Simulation summary

With GGA-PBEsol, we obtain for TaTiC2 (P4/mmm) a density of states N(E) averaged over approximately E$_F$ ± 0.2 eV of 0.295 states/eV per atom and an avg. Fermi velocity v$_F$ of 6.981 10⁵ m/s.
With RPBE, we obtain for the orthorhombic Ni$_2$GeSi (110) surface (Pmm2) (9.1 Å film) (remark: doubtful: it includes the strain energy of another functional's geometry) a surface energy γ of 0.56 J m-2.
With GGA-PBE, we obtain for the hexagonal VWN$_2$ (11-20) surface (P-6m2) (8.5 Å film) a WF of 4.50 eV.
With GGA-PBEsol, we obtain for the orthorhombic perovskite NaZnF$_3$ (001) surface (5.4 Å film) a surface energy γ of 0.47 J m-2.
Calculations on the trigonal VMoN$_2$ (10-10) surface (P-3m1) (9.6 Å film) with PET-OMAD-S (machine-learned potential) yield a surface energy γ of 2.02 J m-2.
With GGA-PBE, we obtain for the B3 AlP (110) surface (17.4 Å film) a surface energy γ of 0.89 J m-2.
With GGA-PBEsol, we obtain for the cubic Ni (001) surface (Fm-3m) (5.2 Å film) an average nearest-neighbour interatomic distance of 2.415 angstrom, a z$_{max}$ − z$_{min}$ of the slab's atomic positions of 3.365 angstrom and a separation of the closest pair of atoms of 2.415 angstrom.
Calculations on a sheet of BiSbSeTe2 (R3m) (2 layers) with HSE (remark: doubtful) yield an ionization energy of 5.76 eV.
With MACE-MPA-0+D3(BJ) (machine-learned potential), we obtain for orthorhombic W$_2$MoSi$_6$ (C222) (remark: without LO-TO splitting) a top zone-centre optical mode of 453 cm^-1.
Calculations on the monoclinic PdPb$_2$Sn$_2$ (100) surface (P2/c) (12.0 Å film) with GGA-PBE yield a surface energy γ of 0.26 J m-2.
With PBE+D3(BJ), we obtain for an isolated sheet of rhombohedral Bi$_2$Te$_3$ (R-3m) (2 layers) an electron affinity (EA) of 4.42 eV. Measurements on Bi2Te3 (R-3m) find an electron affinity of 5.2 eV.
With PET-OMat-S (machine-learned potential), we obtain for Ga$_{\mathrm{Pt}}$ in vacancy-ordered double perovskite Cs$_2$PtI$_6$ (1 in 4) a substitutional energy of -0.30 eV.
With HSE03, we obtain for Ga substituting for Si (site 1 of 3) in orthorhombic BaSi2 (Pnma) (1 in 16) a calculated widest band gap in the vicinity of the Fermi level of 0.426 eV, a calculated HOMO-LUMO gap of 0.261 eV, a total magnetic moment per cell of 1 μB and a maximum local spin moment of 0.087 μB. As measured, undoped BaSi2 (orthorhombic, BaSi2 type, Pnma) has a band gap of 1.3 eV (300 K, indirect; one of two listed values).
With DFT-LDA, we obtain for a sheet of HfZrSSe3 (Pm) (1 layer) an ionization energy of 5.85 eV.
Calculations on rhombohedral CuCrS$_2$ (R3m) with HSE yield a net spin moment of 0.75 Bohr magnetons per atom.
Calculations on the orthorhombic Ta$_2$AsP (010) surface (Imm2) (6.8 Å film) with PET-MAD-S 1.6 (machine-learned potential) yield a surface energy γ of 2.62 J m-2.
Calculations on the (100) surface of Si3GeSn2 (Imm2) (4.1 Å film, hydrogen-capped) with GGA-PBE yield a calculated E$_g$ of 1.53 eV.
Calculations on the orthorhombic HfTiSi$_4$ (010) surface (Amm2) (7.2 Å film) with GGA-PBE yield a surface energy γ of 1.91 J m-2.
With r²SCAN, we obtain for the (010) surface of In3PAsSb (Imm2) (4.4 Å film) a calculated E$_g$ of 1.26 eV.
With r²SCAN, we obtain for gamma-TiCu a density of states N(E) averaged over approximately E$_F$ ± 0.2 eV of 0.580 states/eV per atom and an avg. Fermi velocity v$_F$ of 3.929 10⁵ m/s.
With EAM (force field), we obtain for the fct FePt (110) surface (9.5 Å film) a surface energy γ of 2.68 J m-2.
With GGA-PBE, we obtain for the tetragonal SnF$_2$ (001) surface (P4$_1$2$_1$2) (6.4 Å film) an ionization energy of 5.61 eV.
With PET-OMAD-S (machine-learned potential), we obtain for the (100) surface of Pt3Pd2 (C2/m) (8.0 Å film) a surface energy γ of 1.74 J m-2.
With GGA-PBE, we obtain for the (010) surface of Sb4Se3Te3 (C2/m) (6.2 Å film) (remark: doubtful: it includes the strain energy of another functional's geometry) a surface energy γ of 0.43 J m-2.